Simulation summary

Li₄Ir₃F (P6₃/mmc), compare: mixture / BEEF-vdW / DFT formation energy E_form (BEEF-vdW) -0.917 eV/atom / BEEF-vdW ensemble standard deviation of the formation energy 0.194 eV/atom / ensemble spread of the energy of decomposition into competing phases 36 meV/atom / fraction of the ensemble in which it is lower in energy than the mixture of competing phases 20 %